Calculated properties

Mg2Ga2O5 (space group P21) was studied in DFT-r2SCAN, where its density-of-states mass of the electrons equals 0.37 mₑ, its electron mass in the lightest direction equals 0.37 mₑ, its electron mass in the heaviest direction equals 0.38 mₑ, its electrons' distance to the next band at their edge equals 3.12 eV, its density-of-states mass of the holes equals 16.95 mₑ and its hole mass in the lightest direction equals 7.82 mₑ.
trigonal LiMg4Sb3 (space group P-31m, no. 162) was studied in r2SCAN+rVV10, where its net magnetic moment equals 0.00 μB/atom.